DFT results

crystal & space group & system & method & remark & isotropic ¹⁷⁷Hf hyperfine coupling a [MHz] & axial ¹⁷⁷Hf hyperfine coupling b (A∥ = a + 2b) [MHz] \\
\hline
HfO2 & Pca21 & F on O's site next to N on O's site, charge -1, spin 1/2, on the O site with 3 Hf at a mean 2.10 Å and the O site with 4 Hf at a mean 2.18 Å, about C1 symmetry, nucleus: Hf with 7 O at 2.06 to 2.25 Å, 3.15 Å from the atom with the most spin & r2SCAN on HSE06 geometries & hardly checked against measurements for such a metal; this charge is never the stable one; the electron may be partly the host's own; the orbital term is left out, and may be large; the isotropic part lacks core polarization & -9.73 & 7.45 \\